HfScTa2Ga2 (Imma) / SCAN (remark: doubtful: it includes the strain energy of another functional's geometry) / energy relative to the composition-weighted average of ScTaGa and HfTaGa in their P4/nmm forms: 19.72 meV/atom